Computed values

With PBE+U, we obtain for NaMnVF6 in #102 a net moment of 0.78 μB per atom. Calculations on Ca2FeSbO6 in #11 ((100) biaxial strain, ε = +4.5%) with PBE (remark: not the ground state) yield a longest distance from Sb to its first shell of neighbours of 2.107 Å and a strain normal to the (100) plane of -3.599 %. With LDA, we obtain for Al2AsSb in #160 (shear strain of +1.5% between the [1-100] and [0001] directions) (remark: without LO-TO splitting) a top optical phonon of 361 cm⁻¹. Calculations on Ca2MnO3F in #129 with r²SCAN yield a largest spin moment on one atom of 3.650 μB. With BLYP, we obtain for CuScF2Br2 in #99 a density of states within about 0.2 eV of the Fermi level of 0.123 states/eV per atom. Calculations on Ti2VC2Si in #186 with PBE yield a density of states within about 0.4 eV of the Fermi level of 0.417 states/eV per atom. With PBE+D3(BJ), we obtain for HfSSe in #156 ((0001) biaxial strain, ε = +1%) a lattice constant a of 3.692 Å, a lattice constant c of 5.901 Å, a density of 6.900 g/cm³, a mean distance to the nearest neighbour of 2.586 Å, a shortest distance from Hf to its first shell of neighbours of 2.542 Å and a longest distance from Hf to its first shell of neighbours of 2.676 Å. With MACE-MPA-0 (machine-learned potential), we obtain for CoPtAl2 in #225 a volume of 13.1 Å³ per atom. With HSE06@PBE, we obtain for AlInGa2O6 in #164 ((10-10) biaxial strain, ε = -0.75%) a calculated smallest direct gap of 3.635 eV. Calculations on a two-dimensional (2D) nanosheet of TiSSe with LDA yield a density of states at the Fermi level of 0.350 states/eV per atom. With r²SCAN, we obtain for Ni6CuO8 in #225 a net moment of 0.07 μB per atom. With r²SCAN, we obtain for Ba2HfPbO6 in #123 (uniaxial strain ε = -1.2% along [001]) (remark: doubtful) a hole mass (harmonic mean over directions) of 0.587 m_e.